Computed values

Calculations on a Ga atom (neighbours O at 1.77, 1.82, 1.87 and 1.88 Å; nearest metal Ga at 2.80 Å; 5.43 Å from the defect) at an O vacancy holding one H (charge 0; as H on metal; the missing O was bonded to 3 Ga; nearest metals Ga at 1.7 Å, Ga at 1.8 Å, Ga at 2.4 Å, Ga at 3.0 Å and Ga at 3.2 Å) in amorphous-phase Ga2O3 with HSE06 on r2SCAN geometries (remark: not checked against measurements; a learned potential made the glass; this method's Ga and In couplings were 30 to 70% too small in two measured radicals; the isotropic part lacks core polarization; this form is never the stable one in HSE06) yield a Fermi contact term of the ⁶⁹Ga nucleus of 24.5 MHz, a smallest-magnitude principal value of the ⁶⁹Ga hyperfine tensor of 22.8 MHz, a principal value of A(⁶⁹Ga) with the second-largest magnitude of 23.1 MHz and a principal value of A(⁶⁹Ga) with the largest magnitude of 27.7 MHz.
With HSE06 on r2SCAN geometries, we obtain for a Ga atom (neighbours O at 1.82, 1.86, 1.86 and 1.86 Å; nearest metal Zn at 2.97 Å; 4.38 Å from the defect) at an O vacancy (charge +1; the missing O was bonded to 2 In and 1 Zn; nearest metals Zn at 1.9 Å, In at 2.2 Å, In at 2.5 Å, Zn at 2.8 Å and Zn at 3.1 Å) in non-crystalline InGaZnO4 formed by cooling at 270 kelvin per picosecond (remark: not checked against measurements; a learned potential made the glass; this method's Ga and In couplings were 30 to 70% too small in two measured radicals; the isotropic part lacks core polarization; this form is never the stable one in HSE06) a Fermi contact term of the ⁶⁹Ga nucleus of 39.2 MHz, a smallest-magnitude principal value of the ⁶⁹Ga hyperfine tensor of 36.8 MHz, a principal value of A(⁶⁹Ga) with the second-largest magnitude of 37.2 MHz and a principal value of A(⁶⁹Ga) with the largest magnitude of 43.7 MHz.
Calculations on a Ga atom (neighbours O at 1.83, 1.83, 1.85 and 1.91 Å; nearest metal Ga at 2.96 Å; 3.72 Å from the defect) at an O vacancy (charge +1; the missing O was bonded to 2 Ga and 1 Zn; nearest metals Ga at 1.6 Å, Ga at 1.7 Å, Zn at 2.2 Å, Ga at 2.9 Å and Ga at 3.2 Å) in a-GaZnO (Ga:Zn = 5:1) with HSE06 on r2SCAN geometries (remark: not checked against measurements; a learned potential made the glass; this method's Ga and In couplings were 30 to 70% too small in two measured radicals; the isotropic part lacks core polarization; this form is never the stable one in HSE06) yield a Fermi contact term of the ⁶⁹Ga nucleus of 111 MHz, a smallest-magnitude principal value of the ⁶⁹Ga hyperfine tensor of 108 MHz, a principal value of A(⁶⁹Ga) with the second-largest magnitude of 108 MHz and a principal value of A(⁶⁹Ga) with the largest magnitude of 117 MHz.
With r²SCAN, we obtain for a Ga atom (neighbours O at 1.87, 1.88, 1.95 and 1.97 Å; nearest metal Ga at 2.87 Å; 1.78 Å from the defect) at an O vacancy (charge +1; the missing O was bonded to 3 Ga; nearest metals Ga at 1.8 Å, Ga at 1.8 Å, Ga at 2.0 Å, Ga at 3.3 Å and Ga at 3.5 Å) in amorphous In-Ga oxide (In:Ga = 1:5) (remark: not checked against measurements; a learned potential made the glass; this method's Ga and In couplings were 30 to 70% too small in two measured radicals; the isotropic part lacks core polarization; this form is never the stable one in HSE06) a Fermi contact term of the ⁶⁹Ga nucleus of 180 MHz, a smallest-magnitude principal value of the ⁶⁹Ga hyperfine tensor of 167 MHz, a principal value of A(⁶⁹Ga) with the second-largest magnitude of 168 MHz and a principal value of A(⁶⁹Ga) with the largest magnitude of 205 MHz.